Computed values

crystal  symmetry  functional  result
Y3Mg2CrS8  R-3m  r2SCAN  nearest neighbours (Mg–S) 2.41 Å; nearest neighbours (Cr–S) 2.52 Å; nearest neighbours (Y–S) 2.68 Å
alpha-magnesium sesquicarbide  -  r2SCAN  hole mass (along c) 0.55 m_e; hole mass (along a) 1.8 m_e; hole mass (along b) 15 m_e
orthorhombic Na$_3$Ca$_2$NbO$_6$  Fddd  r2SCAN  electron mass (along a) 1.1 m_e; electron mass (along c) 2.3 m_e; electron mass (along b) 3.0 m_e
monoclinic C$_{14}$H$_{12}$FNO$_2$  Pc  r2SCAN+rVV10  calculated band gap 2.91 eV